DFT results

crystal, symmetry, system, functional, remark, substitution energy [eV]
orthorhombic Mg3V2O8 (magnesium orthovanadate), Cmce, "Na on the Mg site (site 2 of 2), substitution level 1/6", PBEsol, -, 4.3
orthorhombic Ca2RhPdSn4, Amm2, "Ag on the Rh site, substitution level 1/4", optB86b-vdW, doubtful: it includes the strain energy of another functional's geometry, 1.1
LiNbO3-type zinc metastannate, -, "Ru on the Sn site, substitution level 1/8", MACE-MPA-0 (machine-learned potential), -, 2.9
orthorhombic Au4InSn2, Pbam, "Ag on the Au site (next to 2 Au, 2 In and 3 Sn), substitution level 1/16", AM05, doubtful: it includes the strain energy of another functional's geometry, 0.4
Sr2B2S5, P1, "Sb substituting for S (site 5 of 5), 1 in 20", MACE-MPA-0 (machine-learned potential), -, 3.2
orthorhombic MgAu7Al2, Fmmm, "Ag on the Au site (11-fold site), substitution level 1/21", OFR2, doubtful: it includes the strain energy of another functional's geometry, 0.4
hexagonal Pt3Ag, P-6m2, "Cu on the Ag site, substitution level 1/9", PBEsol, -, -0.1
triclinic Nb2W2Se7Te, P1, "S on the Se site (site 3 of 7), substitution level 1/14", rVV10, -, -0.5
cubic CoGaSn, F-43m, "Al on the Ga site, substitution level 1/8", rev-vdW-DF2, doubtful: it includes the strain energy of another functional's geometry, -0.3
zircon-type ZrSiO4, -, "Ag on the Zr site, substitution level 1/6", r2SCAN, -, 15.0
monoclinic Ag4Al5, C2/m, "Mg on the Ag site (next to 5 Ag and 7 Al), substitution level 1/12", r2SCAN, doubtful, -0.1
CuAl7, P4/mmm, "Mn substituting for Cu, 1 in 8", LDA, doubtful: it includes the strain energy of another functional's geometry, 0.0